Simulation summary

DFT-PBE run on LiPtIn2 (space group Fm-3m) finished: density of states within about 0.2 eV of the Fermi energy = 0.251 states/eV per atom, Fermi-surface average of v_F = 10.87 10⁵ m/s, Hill shear modulus = 29.96 GPa, isotropic Young's modulus in the Voigt–Reuss–Hill (VRH) scheme = 80.36 GPa, single-crystal elastic constant C11 = 101.3 GPa, single-crystal elastic constant C12 = 75.69 GPa
DFT-r2SCAN run on ordered Ta0.2Nb0.8N (space group R-3m) finished: density of states within about 0.2 eV of the Fermi energy = 0.459 states/eV per atom
r2SCAN+rVV10 run on WPtSe4 (space group P2/m) finished: density of states within about 0.2 eV of the Fermi energy = 0.515 states/eV per atom
DFT-PBEsol run on fcc elemental tin finished: density of states within about 0.2 eV of the Fermi energy = 0.534 states/eV per atom, Fermi-surface average of v_F = 14.81 10⁵ m/s, relative total energy (P63/mmc phase taken as zero) = -15.15 meV atom⁻¹
DFT-PBEsol run on Ag3Ga5 (space group Amm2), in the unit cell of Ag3Al5 (remark: doubtful) finished: density of states within about 0.2 eV of the Fermi energy = 0.353 states/eV per atom
MS2 run on Mn2Sb2O5 (space group P-3m1), 4.5 GPa (remark: doubtful: the average over energy may be far from the value at the Fermi level itself, and can even change the other way) finished: density of states within about 0.2 eV of the Fermi energy = 0.096 states/eV per atom, near-E_F spin polarization = 77.18 %
DFT-PBE run on Hf2Ti2VN5 (space group R-3m), uniaxial ε_[11-20] = -4.5%, ε_⊥ = 0 finished: density of states within about 0.2 eV of the Fermi energy = 0.435 states/eV per atom, strain-induced change in total energy = 35.45 meV atom⁻¹, applied uniaxial stress (σ > 0 for tension) = -25.62 GPa
DFT-PBE run on RuPd2Ni3Si3 (space group Amm2) finished: density of states within about 0.2 eV of the Fermi energy = 0.463 states/eV per atom
DFT (LDA) run on CoNiCu (space group P3m1) finished: density of states within about 0.2 eV of the Fermi energy = 1.042 states/eV per atom, Fermi-surface average of v_F = 2.986 10⁵ m/s, near-E_F spin polarization = -63.08 %, largest on-site spin moment = 1.432 μB
MS2 run on Co2HfSi2 (space group I4/mmm) finished: density of states within about 0.2 eV of the Fermi energy = 0.378 states/eV per atom
revPBE+D3(BJ) run on Mg3Cu3As4 (space group P-43m), ε_biax = +1% in the (001) plane finished: density of states within about 0.2 eV of the Fermi energy = 0.510 states/eV per atom
DFT-PBEsol run on Na3Bi2 (space group C2/c) (remark: doubtful) finished: density of states within about 0.2 eV of the Fermi energy = 0.294 states/eV per atom